α-Al2O3 (space group #167), Ag(Al), charge +1, spin 1/2, about C1 symmetry, nucleus: O with 3 Al at 1.91 to 2.06 Å and 1 Ag at 2.00 Å, 2.0 Å from the atom with the most spin by r2SCAN on HSE06 geometries (remark: in a test radical the isotropic part was over 25% off the all-electron value) => a_iso(¹⁷O) -14.4 MHz, electron–nuclear dipolar coupling constant T for ¹⁷O (A∥ = A_iso + 2T) -6.22 MHz
m-HfO2, (In(Hf)–Ta(Hf)) defect complex, charge -1, spin 1/2, about C1 symmetry, nucleus: O with 3 Hf at 2.12 to 2.27 Å and 1 Ta at 2.18 Å, 2.18 Å from the atom with the most spin by r2SCAN on HSE06 geometries (remark: in a test radical the isotropic part was over 25% off the all-electron value) => a_iso(¹⁷O) -2.37 MHz, electron–nuclear dipolar coupling constant T for ¹⁷O (A∥ = A_iso + 2T) -3.12 MHz
monoclinic ZrO2, (Al(Zr)–V(O)) defect complex, charge +2, spin 1/2, on the O site with 3 Zr at a mean 2.09 Å, about C1 symmetry, nucleus: O with 3 Zr at 2.02 to 2.23 Å, 2.58 Å from the atom with the most spin by DD-PBE0 on HSE06 geometries => a_iso(¹⁷O) -14.4 MHz, electron–nuclear dipolar coupling constant T for ¹⁷O (A∥ = A_iso + 2T) -9.65 MHz, electric quadrupole interaction constant eQV_zz/h of O-17 -1.18 MHz, site spin magnetisation (Voronoi-cell integration) 0.054 electrons